Q: What does r2SCAN+rVV10 give for the reaction [C2H3O2]* + Ru(chd)(CO)3 → [C2H3O2]Ru(chd)(CO)2* + CO (Ru(chd)(CO)3 = tricarbonyl(1,3-cyclohexadiene)ruthenium) at a full inhibitor layer of acetic acid (bound by AcOH + OH* → C2H3O2* + H2O; 3.4 per nm²) on non-crystalline SiO$_{2}$ with 4.1 surface OH groups per square nanometer (lateral cell area: 1.45 nm²) (remark: not checked against measurements; from a constrained structure, not a true saddle; one patch of a glass that a learned potential made; the slab has a lower form)?
A: The ΔE$_{TS}$ (vs. separated reactants) is 1.01 eV and the barrier height measured from the adsorbed state is 1.75 eV.

Task: estimate the rev-vdW-DF2//r2SCAN+rVV10 result for the reaction NiCp2 → C10H9Ni* + H* (by C-H scission; NiCp2 = bis(cyclopentadienyl)nickel) on clean ruthenium (0001) surface (lateral cell area: 1.01 nm²) (remark: r2SCAN+rVV10 missed its lab check on barriers; crowded by its periodic images).
Answer: ΔE$_{TS}$ (vs. separated reactants) -3.64 eV

Task: estimate the optB88-vdW//r2SCAN+rVV10 result for the reaction [C2F3O2]* + Hf(NMe2)4 → NMe2* + [C2F3O2]Hf(NMe2)3 (Hf(NMe2)4 = tetrakis(dimethylamido)hafnium) at a full inhibitor layer of CF3COOH (bound by CF3COOH + NH2* → C2O2F3* + NH3; 3.4 per nm²) on amorphous Si$_{3}$N$_{4}$ with 4.3×10¹⁴ cm⁻² NH$_{2}$ and 4.3×10¹⁴ cm⁻² NH (lateral cell area: 1.16 nm²) (remark: not checked against measurements; an unconfirmed saddle; its edge-sharing tetrahedra may be unusually reactive; one patch of a glass that a learned potential made; the slab has a lower form).
Answer: ΔE$_{TS}$ (vs. separated reactants) 1.59 eV and barrier height measured from the adsorbed state 2.70 eV

Q: What does r2SCAN+rVV10 give for the reaction O-H* + MoOF4 → O-MoOF3* + HF at a full inhibitor layer of aniline (bound by aniline + OH* → C6H6N* + H2O; 4.5 per nm²), less one molecule per cell, on non-crystalline Al$_{2}$O$_{3}$ with 7.2 surface OH groups per square nanometer (lateral cell area: 1.11 nm²) (remark: not checked against measurements; a higher saddle may lie on the way; one patch of a glass that a learned potential made; the slab has a lower form)?
A: The ΔE$_{TS}$ (vs. separated reactants) is 0.20 eV, the barrier height measured from the adsorbed state is 1.42 eV and the transition-state energy difference between the inhibited and uninhibited surfaces (inhibited − uninhibited, each at its best site) is 1.53 eV.

Task: estimate the ωB97M-V//r2SCAN+rVV10 result for the reaction O-H* + HfCl4 → O-HfCl3* + HCl at a full inhibitor layer of bis(dimethylamino)dimethylsilane (bound by SiMe2(NMe2)2 + H* → SiC4H12N* + C2H7N; 2.3 per nm²), less one molecule per cell, on hydroxylated monoclinic ZrO$_{2}$($\bar{1}$11) with 4.5 bridging OH nm⁻² (lateral cell area: 1.33 nm²) (remark: not checked against measurements).
Answer: ΔE$_{TS}$ (vs. separated reactants) -2.28 eV, barrier height measured from the adsorbed state 1.29 eV, transition-state energy difference between the inhibited and uninhibited surfaces (inhibited − uninhibited, each at its best site) 0.13 eV, reaction energy to the adsorbed products, relative to the separated reactants -2.68 eV and reaction energy including product desorption, relative to the separated reactants -2.36 eV

Task: estimate the r2SCAN+rVV10 result for the reaction LaCp3 → C15H14La* + H* (by C-H scission; LaCp3 = tris(cyclopentadienyl)lanthanum) on clean tungsten (110) surface (lateral cell area: 1.13 nm²) (remark: this method missed its lab check on barriers; crowded by its periodic images).
Answer: ΔE$_{TS}$ (vs. separated reactants) -3.49 eV

Task: estimate the r2SCAN+rVV10 result for the reaction Mo(NMe2)4 → C8H23MoN4* + H* (by C-H scission, on the surface's metal atoms; Mo(NMe2)4 = tetrakis(dimethylamido)molybdenum) at a full inhibitor layer of bis(dimethylamino)dimethylsilane (bound by SiMe2(NMe2)2 → SiC4H12N* + C2H6N*; 1.1 per nm²) on clean (100) surface of TiN (lateral cell area: 1.78 nm²) (remark: not checked against measurements; its electronic state is in doubt).
Answer: ΔE$_{TS}$ (vs. separated reactants) 1.01 eV, barrier height measured from the adsorbed state 1.78 eV and transition-state energy difference between the inhibited and uninhibited surfaces (inhibited − uninhibited, each at its best site) 3.98 eV

Task: estimate the rev-vdW-DF2//r2SCAN+rVV10 result for the reaction O-H* + Hf(NMe2)4 → O-Hf(NMe2)3* + HNMe2 (Hf(NMe2)4 = tetrakis(dimethylamido)hafnium) at a full inhibitor layer of aniline (bound by aniline + OH* → C6H6N* + H2O; 2.7 per nm²), less one molecule per cell, on non-crystalline TiO$_{2}$ with 4.1 surface OH groups per square nanometer (lateral cell area: 1.46 nm²) (remark: not checked against measurements; from a constrained structure, not a true saddle; one patch of a glass that a learned potential made).
Answer: ΔE$_{TS}$ (vs. separated reactants) -1.35 eV, barrier height measured from the adsorbed state 0.59 eV and transition-state energy difference between the inhibited and uninhibited surfaces (inhibited − uninhibited, each at its best site) 0.42 eV

Q: What does rev-vdW-DF2//r2SCAN+rVV10 give for the reaction [CH3S]* + Ru(EtCp)2 → EtCp* + [CH3S]Ru(EtCp) (Ru(EtCp)2 = bis(ethylcyclopentadienyl)ruthenium) at a full inhibitor layer of methanethiol (bound by MeSH → CH3S* + ½ H2; 6.1 per nm²), less one molecule per cell, on clean copper (111) surface (lateral cell area: 1.48 nm²) (remark: not checked against measurements; a lower path may exist; from a constrained structure, not a true saddle; the products lie above the transition state)?
A: The ΔE$_{TS}$ (vs. separated reactants) is 2.20 eV.